Calculated properties

* MnS (110) (space group #225), film 8.5 angstroms in thickness: GGA-PBEsol work function 4.02 eV
* Fe2NiGaN (space group #123): GGA-PBE density 7.720 g/cm³, mean distance to the nearest neighbour 2.051 Å, mean distance from Fe to its 2 nearest neighbours 1.890 Å, mean distance from Ni to its 2 nearest neighbours 1.913 Å
* WSSe (space group #160), ultrathin sheet, 1L: r²SCAN hole mass (harmonic mean over directions) 0.471 m_e
* Bi3SbS3Te3 (space group #6): PBE+D3(BJ) (remark: doubtful) hole mass (harmonic mean over directions) 0.172 m_e